Computed values

| Compound | Space group | Functional | Remark | E_f [eV/atom] |
|---|---|---|---|---|
| HgBiOSe | C2, no. 5 | DFT-LDA | - | -0.8 |
| YAlWO₆ | P312, no. 149 | DFT-LDA | doubtful: it includes the strain energy of another functional's geometry | -3.2 |
| CsKC₈N₆ | Cm, no. 8 | SCAN | doubtful: it includes the strain energy of another functional's geometry | 0.0 |
| MgPt₂Al | I4/mmm, no. 139 | vdW-DF3-opt1 | - | -0.9 |
| Sc₄TiO₄ | I4/m, no. 87 | GGA-PBEsol | - | -2.7 |
| TaPtRhZn | I4̄m2, no. 119 | DFT-LDA | - | -0.6 |
| SnPtO4 | Fdd2 | r²SCAN | - | -1.3 |
| Mg4Hg2TeS5 | P1 | r²SCAN | - | -1.1 |
| CaPdRuSiGe | C222₁, no. 20 | rev-vdW-DF2 | - | -0.6 |
| Ru₂AuAl₃ | Cmmm, no. 65 | LAK | doubtful: it includes the strain energy of another functional's geometry | -0.7 |
| CoNi₃Mn₂ | P3m1, no. 156 | GGA-PBEsol | - | 0.0 |
| MoRh | P2₁/m, no. 11 | optB86b-vdW | - | -0.2 |
| Zn₂GeSiAs₄ | I4̄, no. 82 | PBEsol+D3(BJ) | doubtful: it includes the strain energy of another functional's geometry | -0.1 |
| CsRbLa₂O₄ | P6̄m2, no. 187 | MS-PBEl | - | -2.6 |
| In₂Ga₃As₃Sb₂ | R3m, no. 160 | N12 | - | -0.1 |
| Bi2CuO4 | P4/ncc | DFT-LDA | not the ground state; doubtful: it includes the strain energy of another functional's geometry | -1.3 |
| Al₅AsSb₄ | R3m, no. 160 | GGA-PBEsol | - | -0.2 |
| Nb₄GePN₂ | P6̄m2, no. 187 | GGA-PBEsol | - | -0.9 |
| AuBS2 | I-42d | GGA-PBEsol | - | -0.1 |
| W₂IrRu | I4/mmm, no. 139 | GGA-PBEsol | - | -0.1 |
| ZnS₂C₂O₆F₆ | R3̄, no. 148 | rVV10 | - | -1.5 |
| stannite Cu₂HgGeTe₄ | I4̄2m, no. 121 | vdW-DF-cx | doubtful: it includes the strain energy of another functional's geometry | 0.0 |
| AlRh₂Si | P4/mmm, no. 123 | HSE | doubtful: it includes the strain energy of another functional's geometry | -1.1 |
| BaZnGeSi₂ | I4̄m2, no. 119 | HSE | doubtful: it includes the strain energy of another functional's geometry | -0.2 |
| CaLaPdCu | Amm2, no. 38 | MACE-MPA-0 (machine-learned potential) | - | -0.5 |
| Cs₂Rb₂BeP₂ | R3̄m, no. 166 | GGA-PBEsol | - | -0.3 |
| Ga₅P₂AsBi₂ | C2, no. 5 | HSE | - | -0.3 |
| Mg₄ZnCdSe₆ | C2/m, no. 12 | GGA-PBEsol | - | -1.0 |
| LaScSi | I4/mmm, no. 139 | PET-OMAD-S (machine-learned potential) | - | -0.6 |
| Y₃Cu₃SiGe₂ | P6̄2m, no. 189 | GGA-PBEsol | - | -0.7 |
| Li₂MgZnSb₂ | P4̄m2, no. 115 | DFT-LDA | doubtful: it includes the strain energy of another functional's geometry | -0.5 |
| beta-SrHN | - | SCAN+rVV10 | - | -0.9 |